At the r2SCAN+rVV10 level, RbK2Na6Bi3 (P-3m1) shows a net spin moment of 0.00 μB per atom.
At the r2SCAN+rVV10 level, the As3CuHgK2Si (1 1 -1) surface (Pm) shows a surface energy γ of 0.36 J/m².